Calculations on a neutral missing Se atom (site 1 of 2) in Cr4SnSe8 in R-3m (26 atoms per supercell, pure elements as reference) with DFT (PBEsol) yield a formation energy of 1.34 eV. Calculations on the (100) surface of GaBi2 in I4/mmm (9.3 Å film) with HSE06 hybrid DFT yield a density of states within about 0.2 eV of the Fermi level of 0.393 states/eV per atom. Calculations on a neutral Au-on-I antisite (site 1 of 2) in RbAuI4O12 in C2 (36-atom cell) with r2SCAN meta-GGA yield a net spin moment of the cell of 2 μB and a largest spin moment on one atom of 0.803 μB. Calculations on a (11-20) surface slab of HfTiNi2 (thickness ≈ 8 Å, indices referred to the ordered cell, Pt substituted for the outermost Ni) with r2SCAN meta-GGA yield a density of states within about 0.2 eV of the Fermi level of 0.814 states/eV per atom.